pristine (010) surface of β-Ga2O3, ordered monolayer of the carboxylic acid C7H6O2 (R-COOH → RCOO* + H*, R = phenyl, H* on a surface anion); r2SCAN+rVV10 on rev-vdW-DF2 geometries (remark: this kind of calculation missed its lab check); SAM packing density with the lowest energy per adsorbate (1.46 vs 2.91 vs 4.37) 1.46 molecules/nm²
bare Cu(110), ordered monolayer of the amine C18H39N (R-NH2 → RNH2*, R = octadecyl); rev-vdW-DF2 (remark: this kind of calculation missed its lab check); SAM packing density with the lowest energy per adsorbate (3.72 vs 4.46 vs 5.58) 4.46 molecules/nm²